Ni7 Sn4 (P-6m2), neutral point defect Ni$_\text{Sn}$ (11-fold site), 33-atom supercell by PBE (remark: doubtful) → net spin moment of the cell 0.492 μB, largest spin moment on one atom 0.244 μB
wurtzite ZnO, point defect N$_\text{O}$, N doping level: 12.5% by PBE (remark: doubtful: the moment doesn't fit the electron count, so bands are partly filled on this k-mesh) → net spin moment of the cell 0.846 μB, largest spin moment on one atom 0.425 μB
Mg1 Se4 Sn1 Zn1 (I-4), point defect Au$_\text{Mg}$, substitution level 1/5 by PBEsol (remark: doubtful: the moment doesn't fit the electron count, so bands are partly filled on this k-mesh) → net spin moment of the cell 0.859 μB, largest spin moment on one atom 0.161 μB
Hg1 Mn1 O3 (Pm-3m), point defect Ag$_\text{Hg}$, Ag doping level: 12.5% by PBEsol → net spin moment of the cell 23.04 μB, largest spin moment on one atom 2.614 μB
Ni2SiO4 (Fd-3m), neutral Si vacancy, 28-atom cell by PBE → net spin moment of the cell 12 μB, largest spin moment on one atom 1.474 μB
Mn2 O6 Sn1 Zr1 (R3), point defect Sb$_\text{Sn}$, substitution level 1/4 by PBE+U → net spin moment of the cell 0.926 μB, largest spin moment on one atom 4.619 μB
O2 Ti1 (I4/mmm), point defect In$_\text{Ti}$, In doping level: 25% by r²SCAN → net spin moment of the cell 1 μB, largest spin moment on one atom 0.190 μB
CdO (F-43m), neutral Cd vacancy, 32-atom cell by LDA → net spin moment of the cell 0.000 μB, largest spin moment on one atom 0.000 μB